According to mBJ, SnC$_2$N$_2$Se$_2$ (space group P$\bar{1}$, #2) has a mean electron effective mass of 1.46 m_e.

At the HSE06 hybrid DFT level, Be$_2$HgZn$_2$Se$_5$ (space group R3m, #160) shows a calculated band gap of 1.55 eV.